Calculated properties

At the HSE06 (partly with r2SCAN force constants) + T-matrix and Boltzmann transport level, Cu at the Al position (CuAl) in alpha-Al2O3 (defect charge -2, Cu in a relaxed off-site position, scattering by free carriers excluded, 1e20 defects per cm³) (remark: the same calculation in r2SCAN missed its lab check on dopants that give free carriers; the defect's scattering is probably a little low; may not be converged in the phonon mesh) shows a 300 K lattice thermal conductivity k⊥c of 26.8 W/mK and a phonon thermal conductivity parallel to the c-axis at T = 300 K of 28.1 W/mK.
At the HSE06 (partly with r2SCAN force constants) + T-matrix and Boltzmann transport level, Sn at the Al position (SnAl) in zinc-blende AlAs in F-43m, cubic (charge state +1, free-carrier scattering neglected) (remark: the same calculation in r2SCAN missed its lab check on dopants that give free carriers; the defect's scattering is probably a little low) shows a kL (300 K, defect conc. 1e17 cm⁻³) of 99.7 W/mK, a κph (T = 300 K, n_def = 1 × 10¹⁸ cm⁻³) of 96.7 W/mK, a lattice thermal conductivity κl (300 K, 1e19 defects/cm³) of 78.5 W/mK, a 300 K lattice thermal conductivity at a defect density of 1E20 cm-3 of 39.6 W/mK and a 300 K lattice thermal conductivity at a defect density of 1E21 cm-3 of 14.3 W/mK.
At the r2SCAN + T-matrix and Boltzmann transport level, C at the Ga position (CGa) in zinc-blende GaAs (1 × 10²⁰ cm⁻³ neutral defects, each with 1 unpaired spin) (remark: this method missed its lab check; leaves out scattering by the defect's spin or reorientation; the change in the bonds probably reaches beyond the atoms calculated) shows a κ_lat at 300 K with boundary scattering (L = 20 nm) of 5.61 W/mK, a κ_lat at 300 K with boundary scattering (L = 100 nm) of 10.9 W/mK and a κ_lat at 300 K with boundary scattering (L = 1000 nm) of 18.5 W/mK.
At the HSE06 (partly with r2SCAN force constants) + T-matrix and Boltzmann transport level, Pt at the Si position (PtSi) in 4H-SiC in P6_3mc, hexagonal (4H polytype, Si(h) site, q = +2, no phonon-carrier scattering, defect concentration 1×10²⁰ cm⁻³, directionally averaged) (remark: the same calculation in r2SCAN missed its lab check on dopants that give free carriers; the defect's scattering is probably a little low; from a small supercell, whose images affect the defect strongly) shows a κ_lat at 300 K with boundary scattering (L = 20 nm) of 25.8 W/mK, a κ_lat at 300 K with boundary scattering (L = 100 nm) of 55.4 W/mK and a κ_lat at 300 K with boundary scattering (L = 1000 nm) of 86.3 W/mK.
At the PBEsol (partly with r2SCAN force constants) + T-matrix and Boltzmann transport level, F at the O position (FO) in rock-salt MgO (net charge +1 per defect, number density 1 x 10^20/cm^3, scattering by free charge carriers excluded) (remark: the same calculation in r2SCAN missed its lab check on dopants that give free carriers; the defect's scattering is probably a little low) shows a κ_lat at 300 K with boundary scattering (L = 20 nm) of 18.5 W/mK, a κ_lat at 300 K with boundary scattering (L = 100 nm) of 30.1 W/mK and a κ_lat at 300 K with boundary scattering (L = 1000 nm) of 40.7 W/mK.
According to r2SCAN + T-matrix and Boltzmann transport, Al at the B position (AlB) in cubic BP (neutral defects at 1e20 cm⁻³) (remark: this method missed its lab check) has a lattice thermal conductivity at 300 K with defect scattering from the mass difference only of 367 W/mK and a phonon thermal conductivity at 300 K with defect-induced force-constant changes but no mass difference of 265 W/mK.
According to HSE06 (partly with r2SCAN force constants) + T-matrix and Boltzmann transport, C on Hf's site in monoclinic HfO2 in P21/c (charge -4, C relaxed off the site, like an interstitial beside a vacancy, no free-carrier scattering, 1e20 defects/cm³, axes a < b < c) (remark: the same calculation in r2SCAN missed its lab check on dopants that give free carriers; the defect's scattering is probably a little low; the host's anharmonic force constants fit less well than usual) has a lattice thermal conductivity κ_lat in the [100] direction at 300 K of 8.81 W/mK, a lattice thermal conductivity along the b axis at 300 K of 9.07 W/mK and a lattice thermal conductivity perpendicular to the ab plane at 300 K of 7.73 W/mK.
At the HSE06 (partly with r2SCAN force constants) + T-matrix and Boltzmann transport level, Mo on Ga's site in zinc-blende GaP in F-43m (charge -1, no free-carrier scattering, 1e20 defects/cm³) (remark: the same calculation in r2SCAN missed its lab check on dopants that give free carriers; from a small supercell, whose images affect the defect strongly) shows a lattice thermal conductivity at 300 K with defect scattering from the mass difference only of 88.1 W/mK.
According to PBEsol (partly with r2SCAN force constants) + T-matrix and Boltzmann transport, P at the O position (PO) in bromellite (BeO) (-1 charge state, 1 × 10²⁰ defects per cm³, excluding scattering by free carriers, isotropic average) (remark: the same calculation in r2SCAN missed its lab check on dopants that give free carriers; the defect's scattering is probably a little low; the change in the bonds probably reaches beyond the atoms calculated) has a phonon thermal conductivity at 300 K with defect-induced force-constant changes but no mass difference of 201 W/mK.
At the r2SCAN + T-matrix and Boltzmann transport level, a substitutional Sc impurity (ScC) in diamond (C) (net charge +1 per defect, number density 1 x 10^20/cm^3, scattering by free charge carriers excluded) (remark: this method missed its lab check on dopants that give free carriers; rough, as its electronic state depends on the k-points) shows a κ_lat at 300 K with boundary scattering (L = 20 nm) of 58.1 W/mK, a κ_lat at 300 K with boundary scattering (L = 100 nm) of 142 W/mK and a κ_lat at 300 K with boundary scattering (L = 1000 nm) of 251 W/mK.
According to r2SCAN + T-matrix and Boltzmann transport, Sb at the P position (SbP) in zinc-blende InP in F-43m, cubic (neutral defects at 1e20 cm⁻³) (remark: this method missed its lab check) has a lattice thermal conductivity at 300 K with defect scattering from the mass difference only of 33.4 W/mK and a phonon thermal conductivity at 300 K with defect-induced force-constant changes but no mass difference of 44.7 W/mK.
According to PBEsol (partly with r2SCAN force constants) + T-matrix and Boltzmann transport, H at the N position (HN) in wurtzite AlN in P6_3mc, hexagonal (charge state +2, free-carrier scattering neglected, directionally averaged) (remark: the same calculation in r2SCAN missed its lab check on dopants that give free carriers; the defect's scattering is probably a little low) has a kL (300 K, defect conc. 1e17 cm⁻³) of 312 W/mK, a κph (T = 300 K, n_def = 1 × 10¹⁸ cm⁻³) of 306 W/mK, a lattice thermal conductivity κl (300 K, 1e19 defects/cm³) of 263 W/mK, a 300 K lattice thermal conductivity at a defect density of 1E20 cm-3 of 148 W/mK and a 300 K lattice thermal conductivity at a defect density of 1E21 cm-3 of 56.1 W/mK.
According to HSE06 (partly with r2SCAN force constants) + T-matrix and Boltzmann transport, interstitial O in BN in F-43m (neutral) (remark: the same calculation in r2SCAN missed its lab check; from a small supercell, whose images affect the defect strongly) has a kL (300 K, defect conc. 1e17 cm⁻³) of 903 W/mK, a κph (T = 300 K, n_def = 1 × 10¹⁸ cm⁻³) of 888 W/mK, a lattice thermal conductivity κl (300 K, 1e19 defects/cm³) of 777 W/mK, a 300 K lattice thermal conductivity at a defect density of 1E20 cm-3 of 458 W/mK and a 300 K lattice thermal conductivity at a defect density of 1E21 cm-3 of 189 W/mK.
According to PBEsol (partly with r2SCAN force constants) + T-matrix and Boltzmann transport, Be at the Zn position (BeZn) in rhombohedral ZnInGaO4 in R3m, rhombohedral (ordered structure, neutral defect, directionally averaged) (remark: the same calculation in r2SCAN missed its lab check; the real, disordered material conducts heat much less well) has a kL (300 K, defect conc. 1e17 cm⁻³) of 23.2 W/mK, a κph (T = 300 K, n_def = 1 × 10¹⁸ cm⁻³) of 23.2 W/mK, a lattice thermal conductivity κl (300 K, 1e19 defects/cm³) of 22.9 W/mK, a 300 K lattice thermal conductivity at a defect density of 1E20 cm-3 of 21.0 W/mK and a 300 K lattice thermal conductivity at a defect density of 1E21 cm-3 of 14.4 W/mK.
According to HSE06 (partly with r2SCAN force constants) + T-matrix and Boltzmann transport, the O vacancy in α-Ga2O3 in R-3c, rhombohedral (neutral defects at 1e20 cm⁻³) (remark: the same calculation in r2SCAN missed its lab check; may not be converged in the phonon mesh; the change in the bonds probably reaches beyond the atoms calculated; a lower structure may have been missed; this charge state may not be the stable one) has a 300 K lattice thermal conductivity k⊥c of 12.2 W/mK and a phonon thermal conductivity parallel to the c-axis at T = 300 K of 14.1 W/mK.
According to PBEsol (partly with r2SCAN force constants) + T-matrix and Boltzmann transport, Ta at the Si position (TaSi) in β-Si3N4 (+1 charge state, 1 × 10²⁰ defects per cm³, excluding scattering by free carriers, isotropic average) (remark: the same calculation in r2SCAN missed its lab check on dopants that give free carriers; this method makes the pure crystal's conductivity far too high) has a lattice thermal conductivity at 300 K with defect scattering from the mass difference only of 58.9 W/mK.
According to PBEsol (partly with r2SCAN force constants) + T-matrix and Boltzmann transport, Si at an interstitial site (Si_i) in Ge-I (neutral defects at 1e20 cm⁻³) (remark: the same calculation in r2SCAN missed its lab check; from a small supercell, whose images affect the defect strongly; the host's gap nearly or wholly closes in this functional) has a κ_lat at 300 K with boundary scattering (L = 20 nm) of 5.12 W/mK, a κ_lat at 300 K with boundary scattering (L = 100 nm) of 8.76 W/mK and a κ_lat at 300 K with boundary scattering (L = 1000 nm) of 14.4 W/mK.
At the r2SCAN + T-matrix and Boltzmann transport level, Pb at the Ge position (PbGe) in zinc-blende Ge0.5Si0.5 in F-43m, cubic (ordered structure, neutral charge state, defect concentration 1×10²⁰ cm⁻³) (remark: this method missed its lab check; the real, disordered material conducts heat much less well) shows a lattice thermal conductivity at 300 K with defect scattering from the mass difference only of 44.3 W/mK and a phonon thermal conductivity at 300 K with defect-induced force-constant changes but no mass difference of 97.4 W/mK.
At the r2SCAN + T-matrix and Boltzmann transport level, B at an interstitial site (B_i) in bixbyite In2O3 in Ia-3, cubic (net charge +3 per defect, number density 1 x 10^20/cm^3, scattering by free charge carriers excluded) (remark: this method missed its lab check on dopants that give free carriers; the defect's scattering is probably a little low) shows a lattice thermal conductivity at 300 K with defect scattering from force-constant changes only (defect mass neglected) of 9.83 W/mK.
At the r2SCAN + T-matrix and Boltzmann transport level, interstitial C in diamond cubic Si in Fd-3m (charge +1, 1 unpaired electron, no free-carrier scattering) (remark: this method missed its lab check on dopants that give free carriers; leaves out scattering by the defect's spin or reorientation) shows a kL (300 K, defect conc. 1e17 cm⁻³) of 164 W/mK, a κph (T = 300 K, n_def = 1 × 10¹⁸ cm⁻³) of 161 W/mK, a lattice thermal conductivity κl (300 K, 1e19 defects/cm³) of 137 W/mK and a 300 K lattice thermal conductivity at a defect density of 1E20 cm-3 of 78.6 W/mK.
According to HSE06 (partly with r2SCAN force constants) + Boltzmann transport (3- and 4-phonon scattering), sphalerite ZnTe (remark: well above measurements, though those samples conduct poorly) has a lattice thermal conductivity at 300 K without isotope scattering of 18.7 W/mK.
At the PBEsol (partly with r2SCAN force constants) + T-matrix and Boltzmann transport level, Bi on Zn's site in wurtzite ZnO in P63mc (charge +1, no free-carrier scattering, 1e20 defects/cm³) (remark: the same calculation in r2SCAN missed its lab check on dopants that give free carriers; the defect's scattering is probably a little low) shows a 300 K lattice thermal conductivity k⊥c of 22.0 W/mK and a phonon thermal conductivity parallel to the c-axis at T = 300 K of 25.3 W/mK.
According to r2SCAN + T-matrix and Boltzmann transport, Cr on B's site in cubic BAs in F-43m (neutral, 3 unpaired electrons) (remark: this method missed its lab check; leaves out scattering by the defect's spin or reorientation; rough, as an atom is too loosely held to be harmonic) has a kL (300 K, defect conc. 1e17 cm⁻³) of 1390 W/mK, a κph (T = 300 K, n_def = 1 × 10¹⁸ cm⁻³) of 1070 W/mK, a lattice thermal conductivity κl (300 K, 1e19 defects/cm³) of 381 W/mK, a 300 K lattice thermal conductivity at a defect density of 1E20 cm-3 of 62.5 W/mK and a 300 K lattice thermal conductivity at a defect density of 1E21 cm-3 of 8.08 W/mK.
According to PBEsol (partly with r2SCAN force constants) + T-matrix and Boltzmann transport, Ni at the Sn position (NiSn) in rutile SnO2 in P4_2/mnm, tetragonal (neutral defects, 1 × 10²⁰ cm⁻³, directionally averaged) (remark: the same calculation in r2SCAN missed its lab check) has a lattice thermal conductivity at 300 K with defect scattering from the mass difference only of 35.2 W/mK and a phonon thermal conductivity at 300 K with defect-induced force-constant changes but no mass difference of 32.4 W/mK.